{"formula": "Ga2 Mg1 Pd4 Y1", "sg": "R-3m, rhombohedral", "xc": "r2SCAN meta-GGA", "mean atoms-in-molecules (AIM) charge on Y [e]": 1.78, "mean atoms-in-molecules (AIM) charge on Mg [e]": 1.61, "mean atoms-in-molecules (AIM) charge on Pd [e]": -0.98, "mean atoms-in-molecules (AIM) charge on Ga [e]": 0.26}
{"formula": "Cs3Cu2HgF9", "sg": "C2", "xc": "r2SCAN+U", "energy above hull (E_hull) [meV atom⁻¹]": 22, "density ρ [g/cm3]": 5.95, "formation energy per atom including spin-orbit coupling [eV atom⁻¹]": -2.308}